Ge₂CSn₃Si₂ [Cm] by DFT-LDA (remark: doubtful: it includes the strain energy of another functional's geometry) => ΔH_mix relative to Ge₃Sn₃Si₂ (Cm) and C₃Sn₃Si₂ (Cm) 50.66 meV/atom
GeC₂Sn₃Si₂ [P1] by PBEsol+D3(BJ) (remark: doubtful: it includes the strain energy of another functional's geometry) => ΔH_mix relative to Ge₃Sn₃Si₂ (Cm) and C₃Sn₃Si₂ (Cm) 16.17 meV/atom